G0W0@ωB97X-D3(BJ)//ωB97X-D3(BJ) predicts that gaseous SnH2(PMe3) (name: dihydrido(trimethylphosphine)tin) (remark: not checked against measurements) has an IE of occupied level 2, numbered from the top with degenerate levels merged of 9.7 eV, an IE of occupied level 3, numbered from the top with degenerate levels merged of 9.8 eV, an IE of occupied level 4, numbered from the top with degenerate levels merged of 12.7 eV, an IE of occupied level 5, numbered from the top with degenerate levels merged of 14.4 eV, an IE of occupied level 6, numbered from the top with degenerate levels merged of 14.6 eV and an IE of occupied level 7, numbered from the top with degenerate levels merged of 14.9 eV.
G0W0@ωB97X-D3(BJ)//ωB97X-D3(BJ) predicts that gaseous Ga(GeH3)Cl2 (name: dichloro(germyl)gallium) (remark: not checked against measurements) has an IE of occupied level 2, numbered from the top with degenerate levels merged of 11.6 eV, an IE of occupied level 3, numbered from the top with degenerate levels merged of 12.2 eV, an IE of occupied level 4, numbered from the top with degenerate levels merged of 12.5 eV, an IE of occupied level 5, numbered from the top with degenerate levels merged of 12.7 eV, an IE of occupied level 6, numbered from the top with degenerate levels merged of 13.0 eV and an IE of occupied level 7, numbered from the top with degenerate levels merged of 13.2 eV.
G0W0@ωB97X-D3(BJ)//ωB97X-D3(BJ) predicts that gaseous Sb(SMe)3 (name: tris(methanethiolato)antimony) (remark: not checked against measurements) has an IE of occupied level 2, numbered from the top with degenerate levels merged of 9.0 eV, an IE of occupied level 3, numbered from the top with degenerate levels merged of 9.8 eV, an IE of occupied level 4, numbered from the top with degenerate levels merged of 10.8 eV, an IE of occupied level 5, numbered from the top with degenerate levels merged of 12.3 eV, an IE of occupied level 6, numbered from the top with degenerate levels merged of 12.3 eV and an IE of occupied level 7, numbered from the top with degenerate levels merged of 13.3 eV.
G0W0@ωB97X-D3(BJ)//ωB97X-D3(BJ) predicts that gaseous SnMe(vinyl) (name: methyl(vinyl)tin) (remark: not checked against measurements) has an IE of occupied level 2, numbered from the top with degenerate levels merged of 9.9 eV, an IE of occupied level 3, numbered from the top with degenerate levels merged of 10.2 eV, an IE of occupied level 4, numbered from the top with degenerate levels merged of 13.4 eV, an IE of occupied level 5, numbered from the top with degenerate levels merged of 13.8 eV, an IE of occupied level 6, numbered from the top with degenerate levels merged of 14.6 eV and an IE of occupied level 7, numbered from the top with degenerate levels merged of 15.8 eV.